Arsenic at the germanium position in SrRu2Ge2 (I4/mmm, No. 139) (substitution level 1/10) was studied in PET-OMat-S (machine-learned potential), where its substitution energy equals -0.57 eV.
Within r2SCAN, Ti12SnPb3 (Imm2, No. 44) is found to have a density of states within about 0.4 eV of the Fermi level of 1.101 states/eV per atom and an energy of mixing from Ti3Sn and Ti3Pb in the Cmcm structure of 0.280 meV/atom.
Within SevenNet-l3i5 (machine-learned potential), a (100) slab of Cu7Al3 (C2/m, No. 12) (19.2 Å thick) is found to have a surface energy of 1.65 J/m².
Ti2NbRu3 (P4/mmm, No. 123) was studied in r2SCAN+rVV10, where its density of states within about 0.4 eV of the Fermi level equals 0.574 states/eV per atom.
Within GAM, a (001) slab of Ta3Zn2N (P4132, No. 213) (3.5 Å thick) (remark: doubtful: the k-mesh, or the interpolation on it, may be too coarse) is found to have a work function of 3.88 eV.
The neutral ruthenium vacancy in V2Ru3Ir3 (P-6m2, No. 187) (24-atom host supercell) was studied in r2SCAN, where its mean outward shift of the defect site's first shell of neighbours equals 0.001 Å and its largest shift of a host atom equals 0.166 Å.
Sc2Pd2Ga (Immm, No. 71) was studied in SevenNet-0 (machine-learned potential) (remark: without LO-TO splitting), where its highest zone-center phonon frequency equals 215 cm⁻¹.
The (110) surface of VRuGa (I4mm) (10.6 Å film) was studied in r2SCAN, where its density of states within about 0.2 eV of the Fermi level equals 0.690 states/eV per atom.
Within PBEsol, the (110) surface of MgNi2Sb (Fm-3m) (4.3 Å film) is found to have a surface energy of 0.88 J/m².
A (001) slab of ScFe4P2 (P42/mnm, No. 136) (8.8 Å thick) was studied in HSE06, where its calculated band gap equals 0.00 eV.
Within HSE06+D3(BJ), a neutral Br-on-Te antisite in Sr2TeBr2 (R-3m) (35-atom cell, from the pure elements) (remark: doubtful: it includes the strain energy of another functional's geometry) is found to have a formation energy of 0.72 eV.
Within HISS, the neutral zirconium vacancy (15-fold site) in Zr3ZnN (Cmcm, No. 63) (30-atom host supercell) is found to have a density of states within about 0.4 eV of the Fermi level of 0.454 states/eV per atom.